Simulation summary

- Sn2LaPbKTe5 (No. 160): HSE06+D3 net magnetic moment μ 0.00 Bohr magnetons per atom
- Ti4Sr4N7 (No. 111): r²SCAN (remark: the magnetic order is undecided) net magnetic moment μ 0.06 Bohr magnetons per atom
- Al2CdSiN4 (No. 62): r²SCAN+rVV10 net magnetic moment μ 0.00 Bohr magnetons per atom
- silicon arsenide (No. 11): r²SCAN net magnetic moment μ 0.00 Bohr magnetons per atom
- SbAsS3 (P21): r²SCAN+rVV10 net magnetic moment μ 0.00 Bohr magnetons per atom
- ReTaY2B8 (No. 26): r²SCAN net magnetic moment μ 0.00 Bohr magnetons per atom
- orthorhombic copper germanate: r²SCAN+U+rVV10 net magnetic moment μ 0.00 Bohr magnetons per atom
- TlPbTa3O7(TeO3)F2 (P212121): r²SCAN net magnetic moment μ 0.00 Bohr magnetons per atom